Calculated properties

Cd<sub>2</sub>MgSe<sub>4</sub>Zn (P3m1), point defect Bi<sub>Se</sub> (next to 3 Mg and 1 Zn), sublattice concentration 1/16 / WC (remark: doubtful: the moment doesn't fit the electron count, so bands are partly filled on this k-mesh) / net spin moment of the cell: 0.778 μB / largest spin moment on one atom: 0.190 μB